## Co2 Li1 Sn1 in Fm-3m
PET-OMat-S (machine-learned potential) results
formation energy: -0.02 eV per atom

## Ti2SnN in R3m
hybrid DFT (HSE06) results
density of states within about 0.2 eV of the Fermi level: 0.445 states/eV per atom
mean Fermi velocity: 4.869 10⁵ m/s